Within GGA-PBE, Sc<sub>3</sub>InAlN<sub>5</sub>(110) surface [I4mm, #107] (8.9 Å thick film) (remark: doubtful: it includes the strain energy of another functional's geometry) is found to have a surface formation energy of 0.83 J/m^2.
In the lab, TiO2 (rutile, P42/mnm) shows a mean surface energy of 2.2 J/m² (surface enthalpy). The (110) facet of rutile (titanium(IV) oxide) (13.0 Å thick film) was studied in PW91 (remark: doubtful: it includes the strain energy of another functional's geometry), where its surface formation energy equals 0.35 J/m^2.
Within SevenNet-l3i5 (machine-learned potential), InAlPSb(11-20) surface [R3m, #160] (8.4 Å thick film) is found to have a surface formation energy of 0.31 J/m^2.
As measured, SiO2 (quartz, P3121) has a mean surface energy of 0.78 J/m² (powder). The (0001) surface of α-quartz SiO2 [P3221] (9.1 Å film) was studied in DFT-LDA (remark: doubtful: it includes the strain energy of another functional's geometry), where its surface formation energy equals 2.50 J/m^2.
Within SCAN, the (11-20) surface of wurtzite CdTe [P63mc] (9.2 Å film) (remark: doubtful: it includes the strain energy of another functional's geometry) is found to have a surface formation energy of 0.23 J/m^2.
ScNbB<sub>2</sub>(100) surface [Pmn2<sub>1</sub>, #31] (6.3 Å thick film) was studied in PET-MAD-S 1.6 (machine-learned potential), where its surface formation energy equals 2.92 J/m^2.
The (010) facet of Cu<sub>2</sub>SnS<sub>3</sub> (dicopper tin trisulfide) [Cc, #9] (5.7 Å thick film) was studied in GGA-PBEsol, where its surface formation energy equals 0.49 J/m^2.
Within revPBE, the (111) facet of Mn (elemental manganese) [Fm-3m, #225] (18.2 Å thick film) (remark: doubtful: it includes the strain energy of another functional's geometry) is found to have a surface formation energy of 2.46 J/m^2.
AuPdSn<sub>2</sub>(11-20) surface [P-3m1, #164] (8.5 Å thick film) was studied in r²SCAN+SOC (remark: doubtful: it includes the strain energy of another functional's geometry), where its surface formation energy equals 0.93 J/m^2.
Within DFT-LDA, the (11-20) surface of GaAlN2 [R3m] (7.9 Å film) (remark: doubtful: it includes the strain energy of another functional's geometry) is found to have a surface formation energy of 2.42 J/m^2.
Within MACE-MPA-0 (machine-learned potential), IrPtO<sub>4</sub>(100) surface [P-42<sub>1</sub>m, #113] (4.6 Å thick film) is found to have a surface formation energy of 1.29 J/m^2.
IrSbS(110) surface [Pmn2<sub>1</sub>, #31] (12.1 Å thick film) was studied in GGA-PBE (remark: doubtful: it includes the strain energy of another functional's geometry), where its surface formation energy equals 0.92 J/m^2.